Calculated properties

r2SCAN+rVV10 gives tetragonal SrTiO3(001) in a reconstructed, hydroxylated SrO-terminated form with OH shared between two Sr and lattice OH, after Br substitution of 5.0 OH nm⁻² (1.21 nm² cell) (remark: a rebuilt layer, which a real surface needn't reach; from a provisional projection) a mean Br-Sr ICOHP for added Br bonded to 4 Sr of -0.78 eV and a mean Br-Sr bond order (ICOBI) for added Br bonded to 4 Sr of 0.11.